Formula  Symmetry  Case  Method  Remark  Isotropic hyperfine parameter a(⁶⁹Ga) [MHz]  Ga-69 dipolar hyperfine constant A_dip (A∥ = A_iso + 2A_dip) [MHz]
wurtzite gallium nitride  -  Li replacing Ga adjacent to P replacing N (Li_Ga–P_N), charge -1, spin 1/2, about C3v symmetry, nucleus: Ga with 3 N at 1.93 to 1.95 Å and 1 P at 2.24 Å, 2.24 Å from the atom with the most spin, mean of 3 alike  DD-PBE0 on HSE06 geometries  the isotropic part lacks core polarization  -19.7  5.04
β-gallium(III) oxide  C2/m  Hg replacing Ga (Hg_Ga), charge 0, spin 1/2, on the Ga site with 6 O at a mean 2.00 Å, about C1 symmetry, nucleus: Ga with 6 O at 1.94 to 2.04 Å, 3.13 Å from the atom with the most spin  HSE  the isotropic part lacks core polarization  -23.1  -0.30